gas-phase reaction GaBr3 + H2O → GaBr2(OH) + HBr by ωB97M(2)//PBE0-D3(BJ) (remark: not checked against measurements) → molar enthalpy of reaction, Δ_rH_m, at 298 K 60.6 kJ mol⁻¹
gas-phase reaction Ni(EtCp)2 → Ni(EtCp) + EtCp by RPBE//PBE0-D3(BJ) (remark: not checked against measurements) → 298 K enthalpy of reaction 282.4 kJ mol⁻¹